Task: estimate the RPBE result for Ru replacing Cu at the coincidence-site interface joining the Al-terminated (001) face of θ-CuAl2 to the (001) face of TiN (one solute atom per 0.72 nm², matched at 1:4 surface cells, rotated by 0°, TiN strained by 0.3% and 0.3%) (remark: the same calculation in r2SCAN missed its lab check; an idealized interface, with no sites tried inside the TiN).
Answer: Δ(2γ_int) per solute atom in the Rice-Wang model, solute on the TiN fracture surface (negative = embrittling) 5.40 eV

Task: estimate the r²SCAN result for the complex formed by a B-for-Ga substitution and an interstitial F atom in GaN (charge 0, C1 but nearly Cs symmetry, atom: the defect's B, with 1 F and 3 N as neighbours).
Answer: on-site IFC along the stiffest principal axis (rest of the lattice fixed) 36.8 eV/Å², middle eigenvalue of the on-site force-constant matrix with all other atoms held fixed 17.1 eV/Å² and minimum principal value of the onsite force-constant tensor Φii (all other atoms clamped) 16.2 eV/Å²

Q: What does ωB97M(2) with measured sublimation enthalpies and rev-vdW-DF2's formation energy of the solid give for the reaction MoO2Cl2(g) + Si2Cl6(g) + 6 H2(g) → MoSi2(s) + 8 HCl(g) + 2 H2O(g) (remark: the same calculation in ωB97M-V missed its lab check)?
A: The ΔH_298K for the reaction is 2.57 eV.

Q: What does harmonic transition-state theory on rev-vdW-DF2 give for the reaction Rh(Me-amd)(CO)2* → Rh(CH3NC(CH3)NCH2)(CO)2* + H* on Rh(111) precovered with 23.5 B per nm² (1.57 nm² cell, Me-amd: N,N'-dimethylacetamidinate) (remark: this method missed its lab check on clean surfaces' barriers; the surface itself rearranges; an adsorbed state may be short-lived; the layer has a lower arrangement that the search missed; the search may have missed a lower arrangement of the layer)?
A: The log10(kf/s⁻¹) at 200 °C is 9.5, the log10(kf/s⁻¹) at 300 °C is 10.1 and the log10(kf/s⁻¹) at 400 °C is 10.5.

Task: estimate the r2SCAN molecular dynamics result for a recoiling P atom in InP (F-43m) (bonded to 4 In, 144-atom cell at 0 K, kicked along [0.17 -1 0.01], 48° from pointing at a bonded neighbour, on a line that passes 1.7 Å from the In atom 4.6 Å ahead).
Answer: greatest distance of the primary recoil atom from its original site for an initial kinetic energy of 6.91 eV 1.78 Å, greatest distance of the primary recoil atom from its original site for an initial kinetic energy of 8.29 eV 2.32 Å, greatest distance of the primary recoil atom from its original site for an initial kinetic energy of 9.95 eV 2.85 Å, greatest distance of the primary recoil atom from its original site for an initial kinetic energy of 11.9 eV 3.20 Å, greatest distance of the primary recoil atom from its original site for an initial kinetic energy of 14.3 eV 4.67 Å and greatest distance of the primary recoil atom from its original site for an initial kinetic energy of 15.7 eV 6.09 Å

Q: What does r2SCAN ΔSCF on HSE06 geometries give for an added N atom (bonded to 3 Si at 1.70 to 1.93 Å; 0.6 Å into the Si from the interface) at a regular Si-Si bond with added N (charge -1; 1.0 Å into the Si from the interface) in a stack of nitrided SiO2 film on the Si(001) substrate (remark: atoms' shifts narrowly missed their lab check; one small model of the interface)?
A: The N 1s BE (vs. Si VBM, calibrated to one measured peak) is 395.81 eV.

Q: What does optB88-vdW//rev-vdW-DF2 give for HCOO adsorbed on the Mo(321) surface with 1.8 preadsorbed acetylacetonate ligands per nm² (1.67 nm² cell, acac: acetylacetonate) (remark: the same calculation in rev-vdW-DF2 missed its lab check on clean surfaces; the layer has a lower arrangement that the search missed; the clean surface's cell may differ in width)?
A: The ΔΔE_ads vs. clean surface (positive = weaker binding) is -0.01 eV.

Q: What does RPBE give for Ni3Al (Pm-3m) (L12 structure)?
A: The lattice parameter along the a axis is 3.598 Å.
When Ni3Al (Pm-3m) is measured, a = 3.56 Å.

Q: What does PW6B95-D3(BJ)//ωB97X-D3(BJ) give for the gas-phase abstraction V(N(CH3)2)4 + CH3 → V(CH3NCH2)(N(CH3)2)3 + CH4 (remark: the same calculation in ωB97M-V missed its lab check on transition metals' reaction enthalpies; a ground state's spin is unsure)?
A: The enthalpy change from reactants to products at 298 K is -107.4 kJ mol⁻¹.

Q: What does LAK on r2SCAN geometries give for a Zn atom (bonded to 4 O; 2.46 Å from the defect) at interstitial H (charge -1; as a hydroxyl; nearest metals Zn at 2.5 Å, Zn at 2.6 Å, In at 2.7 Å, In at 2.8 Å and In at 2.9 Å) in amorphous In-Zn-O with In:Zn = 2:1 (remark: such values missed their lab check; a learned potential made the glass; metals trap two of the electrons, and in HSE06 such forms are almost never as stable as charge +1; includes a lasting rearrangement of the glass)?
A: The ⁶⁷Zn NQCC (C_Q) is 19.0 MHz.

Q: What does LAK + defect scattering theory give for the complex formed by an interstitial N atom and an Al vacancy in Al3Sc (Pm-3m) (remark: not checked against measurements)?
A: The specific residual resistivity (dilute limit) is 20.6 μΩ cm per at.%.

Task: estimate the r2SCAN+rVV10//rev-vdW-DF2 result for the dissociation of Ni(cyclo[CCHCHCHCH])(NO)* into Ni(NO)* and cyclo[CCHCHCHCH]* on the Al-terminated Ni2Al3(10-11) surface (remark: the same calculation in rev-vdW-DF2 missed its lab check; the surface itself rearranges; a lower path, on which other bonds change too, may exist; DFT didn't follow the whole path).
Answer: activation energy from the adsorbed reactant 1.72 eV

Q: What does r²SCAN give for an O vacancy with added 2 H near the interface of Al2O3 on 4H-SiC(0001) (0.8 Å into the amorphous Al2O3 from interface 1, the Si face, (0001), of 4H-SiC against Al2O3) (remark: one site in one model; includes a wider rearrangement of the stack; involves a charge that breaks a bond of the interface's own; not checked against measurements)?
A: The binding energy (positive if bound) relative to 2 separate atoms of interstitial H 4.6 Å into the amorphous Al2O3 (Fermi level at mid-gap of 4H-SiC) is -2.48 eV and the binding energy (positive if bound) relative to 2 separate atoms of interstitial H 4.6 Å into the amorphous Al2O3 (Fermi level at the CBM of 4H-SiC) is -5.21 eV.

Q: What does HSE06 (relaxed in HSE06) give for interstitial N2 in amorphous Ga-Zn-O (Ga:Zn = 1:5) (Fermi level at the conduction band minimum, against N2 gas) (remark: a learned potential made the glass; not checked against measurements; without dispersion)?
A: The std. dev. of E_form over sites bordering voids at charge 0 is 0.38 eV.

Q: What does ωB97M-V/C-PCM//B3LYP-D4 give for HF2⁻-induced splitting of Ti(OH)3-OTi(OH)3 (TiO2 model cluster) at its Ti–O bond under aqueous conditions (4 further explicit waters, etchant at 1 mol/L, a path on which the metal first binds the new group) (remark: this method missed its lab check; includes the metal's uptake of water; the metal may hold too few waters; forms with a further bridge, which can be much lower, were left out)?
A: The product-complex free energy at 25 °C, referenced to the free reactants is -29.5 kJ mol⁻¹.

Q: What does r2SCAN+rVV10 give for Hf0.75Zr0.25O2:Ga (Pca2₁, 12.5% cation-site substitution, 3.12% of O sites vacant for charge balance) (stress-free, one quasi-random Hf21Zr7Ga4O62 cell, uniform polarization reversal with oxygen crossing the cation planes, through Pbcm) (remark: includes an atom's hop to another site)?
A: The mean anion displacement relative to the cations is 0.809 Å and the path-averaged Z* per anion is -2.02 e.

Task: estimate the RPBE//r2SCAN+rVV10 result for the etch step (*O)2SiCl2 + HCl(g) + H2O(g) → (*O)SiCl3 + *OH + H2O(g) (HCl breaking the Si-O back bond, with H2O as the proton's relay) on (0001) face of alpha-quartz SiO2 bearing 9.7 geminal silanols per square nanometer (1.44 nm² cell) (remark: not checked against measurements; a proton is already shared or passed in the adsorbed state).
Answer: ΔE_ads of the co-adsorbed reactant pair (negative if favorable) -0.35 eV

Task: estimate the r²SCAN result for an O atom (bonded to 3 Ga; to 1 In and 3 Ga without the defect; 1.94 Å from the defect) at an O vacancy (charge 0; the missing O was bonded to 3 Ga; nearest metals Ga at 1.4 Å, Ga at 1.9 Å, Ga at 2.3 Å, In at 3.4 Å and Ga at 3.7 Å) in amorphous In-Ga-O with In:Ga = 1:1 (remark: not checked against measurements; a learned potential made the glass; with the core hole its sign may differ).
Answer: O 1s binding energy shift in the initial-state approximation, relative to the O mean in the pristine film -0.48 eV and initial-state ΔBE(O 1s) vs. the same atom without the defect -0.04 eV

Task: estimate the r2SCAN+rVV10 result for the etch step CH3Cl(g) → CH3 (on 1 O) + Cl (on 1 Al) (CH3Cl breaking its C-Cl bond) on bare α-Al2O3(1-102) (1.22 nm² cell).
Answer: barrier ZPE correction (referenced to the adsorbed initial state) -0.03 eV, ΔE_ZPE of the transition state vs. separated reactants 0.01 eV, change in zero-point energy upon adsorption, before reaction 0.04 eV and change in zero-point energy from the separated reactants to the product 0.06 eV

Q: What does optB88-vdW on rev-vdW-DF2 geometries give for an ordered monolayer of the thiol C11H22S (R-SH → RS* + ½ H2, R = undec-10-enyl) on clean TiN(100) surface (remark: not checked against measurements; a small difference, which magnifies errors)?
A: The energy change per molecule added on taking the packing density from 3.20 to 3.74 per nm² (negative if energy is released) is -2.2 eV and the energy change per molecule added on taking the packing density from 3.74 to 4.48 per nm² (negative if energy is released) is -2.6 eV.

Q: What does HSE06 give for a Sb-for-Zn substitution in Zn4SeS3 (P-43m) (an ordered alloy) (remark: a charge may not be stable)?
A: The most positive stable charge state is 3 e.

Q: What does one-shot HSE06 on r2SCAN+rVV10 orbitals and geometries give for a t-Hf0.5Zr0.5O2 (001) slab in vacuum (P42/nmc, 6 cation layers) (indexed on a 3.6 × 3.6 × 5.2 Å cell, Hf and Zr in alternate planes, at +1.5% biaxial strain, bare) (remark: not checked against measurements; it may have no barrier to the lower form; only metastable; the k-mesh can miss a band edge)?
A: The EA (bulk band edge, mean of both faces) is 2.91 eV.

Task: estimate the r2SCAN on HSE06 geometries result for a Cd-for-In substitution in c-In2O3 (charge 0, spin 1/2, on the In site with 6 O at a mean 2.19 Å, about C2 symmetry, nucleus: In with 6 O at 2.13 to 2.24 Å, 2.24 Å from the atom with the most spin, mean of 2 alike) (remark: the isotropic part lacks core polarization).
Answer: isotropic hyperfine coupling constant a_iso for ¹¹⁵In -66.9 MHz and ¹¹⁵In anisotropic HF coupling A_aniso (A∥ = A_iso + 2A_aniso) 0.36 MHz

Q: What does LC-ωPBE-D3(BJ)/SMD//B3LYP-D4 give for rupture of the Si-N bond of Si(NH2)(OH)2-N(SiH3)2 (cluster model of silicon nitride) in aqueous solution by the anion HO2⁻ with its O-O bond kept (3 further explicit waters, etchant at 1 mol/L, associative path) (remark: this method missed its lab check; ωB97M-V's Si-N barriers are far below those from measured etch rates)?
A: The ΔG‡(25 °C, largest rise from reactants or any earlier minimum) is 57.6 kJ mol⁻¹ and the log₁₀(k_TST/s⁻¹) per bond (25 °C, [etchant] = 1 M) is 2.7.